DFT results

Formula, Symmetry, System, Method, Remark, Result
trigonal SnAs₄Se₇, "P-3m1, #164", -1.2% uniaxial strain along [11-20], rev-vdW-DF2, -, strain energy per atom 0.859 meV atom⁻¹; uniaxial tensile stress (negative in compression) -0.955 GPa
orthorhombic ordered PbMg₃Se₂Te₁.₅S₀.₅, "Fmm2, #42", -1% biaxial strain in the (001) plane, CHGNet 0.3.0 (machine-learned potential), -, strain energy per atom 0.288 meV atom⁻¹; mean in-plane stress (negative in compression) -0.143 GPa
tetragonal AgCdHgBSe₄, "I-4, #82", +1% uniaxial strain along [100], r2SCAN meta-GGA, -, strain energy per atom 0.278 meV atom⁻¹; uniaxial tensile stress (negative in compression) 0.385 GPa
monoclinic Pb₂ZrSnO₆, "Pm, #6", "+1.5% biaxial strain in the (001) plane, other dimensions held", r2SCAN meta-GGA, doubtful, strain energy per atom 5.629 meV atom⁻¹
delafossite PdCoO₂, -, +4.5% shear strain between [1-100] and [0001], PET-OMAD-S (machine-learned potential), -, strain energy per atom 3.554 meV atom⁻¹; shearing stress 2.663 GPa
hexagonal Sc₃Sb₂Te, "P6₃/mmc, #194", -1% uniaxial strain along [1-100], MACE-MPA-0 (machine-learned potential), -, strain energy per atom 0.659 meV atom⁻¹; uniaxial tensile stress (negative in compression) -0.825 GPa
monoclinic LaY₃Ge₂Mo₂O₁₆, "C2, #5", -1.5% biaxial strain in the (010) plane, DFT (PBEsol), -, strain energy per atom 5.268 meV atom⁻¹; mean in-plane stress (negative in compression) -4.685 GPa
orthorhombic Pb₂SnS₃, "Pmmn, #59", +0.5% biaxial strain in the (001) plane, DFT (PBEsol), -, strain energy per atom 0.560 meV atom⁻¹; mean in-plane stress (negative in compression) 0.772 GPa
tetragonal Li₂SrNb₂O₇, "I4/mmm, #139", -1% biaxial strain in the (001) plane, DFT (PBEsol), -, strain energy per atom 2.591 meV atom⁻¹; mean in-plane stress (negative in compression) -3.480 GPa
Nb3B4, Immm, +4.5% shear strain between [010] and [100], SevenNet-0 (machine-learned potential), -, strain energy per atom 6.703 meV atom⁻¹; shearing stress 4.584 GPa
monoclinic ordered Ga₀.₃₇₅Al₀.₆₂₅As, "Cm, #8", "+2.25% uniaxial strain along [001], other dimensions held", GFN1-xTB (tight binding), -, strain energy per atom 3.670 meV atom⁻¹; uniaxial tensile stress (negative in compression) 2.265 GPa
TiW2Al5, P4/mmm, +1% uniaxial strain along [110], EAM (force field), -, strain energy per atom 0.545 meV atom⁻¹; uniaxial tensile stress (negative in compression) 0.970 GPa
tetragonal Hf₃Ga₂, "P4/mbm, #127", +2% biaxial strain in the (001) plane, HISS, doubtful, strain energy per atom 0.642 meV atom⁻¹
Cu2ZnGeS2Te2, C2, +1.2% biaxial strain in the (001) plane, r2SCAN meta-GGA, -, strain energy per atom 2.134 meV atom⁻¹; mean in-plane stress (negative in compression) 1.242 GPa
Cu3Au-type TiPt₃, -, "-3% uniaxial strain along [110], other dimensions held", PET-OMAD-S (machine-learned potential), -, strain energy per atom 18.71 meV atom⁻¹; uniaxial tensile stress (negative in compression) -14.27 GPa
cubic ordered ZrAuAl₀.₂₅Ga₀.₇₅, "P-43m, #215", +1% uniaxial strain along [001], PET-OMat-S (machine-learned potential), -, strain energy per atom 0.657 meV atom⁻¹; uniaxial tensile stress (negative in compression) 1.009 GPa